{"compound": "Ga2O3 in the amorphous phase", "system": "Ga atom (bonded to 5 O; 2.53 Å from the defect) at interstitial H (charge -1; as a hydroxyl; nearest metals Ga at 2.5 Å, Ga at 2.5 Å, Ga at 2.8 Å, Ga at 2.9 Å and Ga at 3.1 Å)", "method": "r2SCAN meta-GGA", "remark": "such values missed their lab check; a learned potential made the glass; metals trap two of the electrons", "C_Q(⁷¹Ga) [MHz]": -22.2, "asymmetry ηQ of the quadrupole coupling tensor": 0.63}
{"compound": "indium gallium oxide (amorphous, 1 In per 5 Ga)", "system": "Ga atom (bonded to 4 O at 1.85 to 1.89 Å) (the 2nd highest in coupling of 3 such), defect-free, quenched sample 7", "method": "HSE06 on r2SCAN geometries", "remark": "such values missed their lab check; a learned potential made the glass", "C_Q(⁷¹Ga) [MHz]": 17.5}